crystal, space group, system, method, remark, specific surface energy [J m-2]
BaAg2Zn2(100) surface, No. 139, 7.1 Å film, HSE06, doubtful: it includes the strain energy of another functional's geometry, 0.61
AuSb, Fm-3m, "(110) surface, 8.0 Å film", BEEF-vdW, -, 0.53
CsCu2Cl2I(100) surface, No. 11, 21.2 Å film, PET-OMAD-S+D3(BJ) (machine-learned potential), -, 0.30
PtZn3(100) surface, No. 59, 6.5 Å film, GGA-PBEsol, -, 1.17
AgCu4, I4/mmm, "(110) surface, 5.6 Å film", GGA-PBEsol, -, 1.55
AgCu9, C2/m, "(010) surface, 7.2 Å film", EAM (force field), -, 1.27
Rb2PdBr4Cl2(101) surface, No. 139, 5.9 Å film, GGA-PBEsol, -, 0.08
LaTi2Ga4, I4/mmm, "(100) surface, 13.7 Å film", mBEEF, doubtful: it includes the strain energy of another functional's geometry, 1.41
Ba6PtAs2, C2/m, "(010) surface, 9.2 Å film", LDA, doubtful: it includes the strain energy of another functional's geometry, 0.51
In6GaSn2(100) surface, No. 12, 18.6 Å film, optB88-vdW, doubtful: it includes the strain energy of another functional's geometry, 0.48
K3LaBr6(11-20) surface, No. 148, 16.5 Å film, HSE06, -, 0.19
Ir4Co(110) surface, No. 87, 8.4 Å film, PBEsol+SOC, -, 3.43